We ran rev-vdW-DF2 on cyclo[CH(SiI2)CHCHCHCH] adsorbed on Sc/Si-terminated ScSi(010) (axes c < a < b) (remark: some starts fell apart, so it may be short-lived) and found that its shortest interfacial I–Sc bond, adsorbate I to surface Sc is 2.96 Å, its shortest interfacial C–Sc bond, adsorbate C to surface Sc is 2.43 Å, its shortest interfacial H–Sc bond, adsorbate H to surface Sc is 2.26 Å, its longest I–Si bond in the adsorbed species is 2.77 Å, its Si-C bond length of the adsorbed species is 1.96 Å and its C-H bond length of the adsorbed species is 1.17 Å.